orthorhombic GaZn2TlTe4 (Ama2)
functional: hybrid DFT (HSE06)
theoretical band gap E_g: 2.2 eV

trigonal Mn2Hg3Se3 (P-3m1)
functional: r²SCAN+rVV10
formation energy from the elements: -0.5 eV/atom